Formula; Symmetry; Functional; Remark; Formation enthalpy [eV/atom]
C3N2Zr6; C2/m; r2SCAN; -; -1.42
F6HgMgRb2; Fm-3m; r2SCAN; -; -2.88
LaSiZr2; Cmcm; r2SCAN; -; -0.46
CdMgO6Zn4; Cm; PBEsol; -; -1.61
AsC2CdNb4; P-6m2; PBEsol; -; -0.58
Mg3Ti5; Cmmm; PET-MAD-S 1.6 (machine-learned potential); -; 0.21
Hf2O8SiZr; P-42m; WC; doubtful: it includes the strain energy of another functional's geometry; -3.56
Ca2CdTe3; Immm; PBEsol; -; -1.14
Mg3Ni4Sr2Zn3; P6/mmm; OFR2; -; -0.11
AsSb; P6_3/mmc; HSE06+D3(BJ); doubtful: it includes the strain energy of another functional's geometry; 0.16
FeNiPtSi3; Pmm2; mBEEF; -; -0.20
Pt2SSe5Zr; P3m1; HSE06+D3(BJ); doubtful: it includes the strain energy of another functional's geometry; -0.81